DFT results

According to DFT-HSE06, Y2O2Te (yttrium oxytelluride) (I4/mmm) (ε_biax = +2% in the (110) plane) has a calculated band gap of 1.6 eV. According to DFT-HSE06, RbNaCdTe2 (P2/c) (remark: doubtful: it includes the strain energy of another functional's geometry) has an energy relative to the I-4m2 order of -18.00 meV/atom. According to DFT-r2SCAN, Ir5Pt3Ni2 (Cm) (Cm ordering, 48% unlike pairs) has a density of 19.90 g/cm³, a mean distance to the nearest neighbour of 2.612 Å, a lattice constant a of 21.73 Å, a lattice constant b of 2.719 Å, a lattice constant c of 4.710 Å and a β of the conventional cell of 93.91 °. According to DFT-PBEsol, Li2MgHgN2 (R3m) has an elastic constant C44 of 71.57 GPa, a Poisson's ratio (Hill average) of 0.284, a longitudinal speed of sound in a polycrystal of 4.974 km/s, a transverse speed of sound in a polycrystal of 2.733 km/s and an elastic Debye temperature of 400.4 K. At the MACE-MPA-0 (machine-learned potential) level, TiNb3C2P2 (P3m1) shows an elastic constant C44 of 164.7 GPa, a Poisson's ratio (Hill average) of 0.263, a longitudinal speed of sound in a polycrystal of 7.953 km/s, a transverse speed of sound in a polycrystal of 4.508 km/s and an elastic Debye temperature of 628.3 K. According to rev-vdW-DF2, NbMo2S4Se2 (P3m1) has an energy of formation of -0.9 eV per atom. At the PBEsol+D3(BJ) level, GaAl2P3 (P3m1) (remark: without LO-TO splitting) shows a top optical phonon of 455 cm⁻¹. According to DFT-r2SCAN, ZnAl2C (R-3m) has an energy of formation of 0.1 eV per atom.